Cs<sub>2</sub>PtF<sub>4</sub>Cl<sub>2</sub> in I4/mmm, #139, (100) surface plane, film thickness 13.9 Å | PBEsol | electron affinity: 4.75 eV
NiPSe<sub>3</sub> (nickel phosphorus triselenide) in C2/m, #12, atomically thin sheet, 2 layers thick | r2SCAN+rVV10 (remark: not the ground state) | electron affinity: 4.73 eV
HfSiO4 in I41/amd, (110) surface, 4.6 Å film | PBEsol | electron affinity: 3.82 eV
CeS<sub>2</sub> (cerium disulfide) in P4/nmm, #129, (100) surface plane, film thickness 8.0 Å | PBEsol | electron affinity: 6.06 eV
InGaS<sub>3</sub> in Cmc2<sub>1</sub>, #36, atomically thin sheet, 1-layer | HLE17 | electron affinity: 5.90 eV
MgBi<sub>2</sub>Te<sub>4</sub> in R-3m, #166, atomically thin sheet, 1-layer | HISS | electron affinity: 3.86 eV
CaSb2F12, neutral F vacancy (site 1 of 6) in a sheet, 30-atom cell | r2SCAN (remark: doubtful) | electron affinity: 6.96 eV
SrI<sub>2</sub> (strontium diiodide) in Pbca, #61, (010) surface plane, film thickness 7.6 Å | HSE06 | electron affinity: 2.41 eV
MgSc<sub>2</sub>SnO<sub>6</sub>, slab cut parallel to the (10-10) plane, ~9 Å thick, indexed on the ordered crystal's axes | LDA | electron affinity: 4.47 eV
InGa5N6 in C2, (100) surface, 9.7 Å film | HSE06 | electron affinity: 4.04 eV
In<sub>2</sub>Te<sub>3</sub> (indium sesquitelluride) in R-3c, #167, (10-11) surface plane, film thickness 6.1 Å | PBEsol | electron affinity: 4.63 eV
SrO<sub>3</sub> in Aea2, #41, (100) surface plane, film thickness 11.7 Å | PBEsol | electron affinity: 1.84 eV
Cs<sub>2</sub>KIrF<sub>6</sub> in Fm-3m, #225, (110) surface plane, film thickness 6.4 Å | BLYP | electron affinity: 1.32 eV
SrMnF<sub>6</sub> in R-3m, #166, (11-20) surface plane, film thickness 10.7 Å | PBEsol+U | electron affinity: 6.31 eV
Ba<sub>2</sub>TeH<sub>2</sub> in I4/mmm, #139, (100) surface plane, film thickness 13.0 Å | HISS+SOC | electron affinity: 1.74 eV
InGa<sub>2</sub>Sb<sub>3</sub> in Cmc2<sub>1</sub>, #36, (110) surface plane, film thickness 8.6 Å | HISS+SOC | electron affinity: 3.62 eV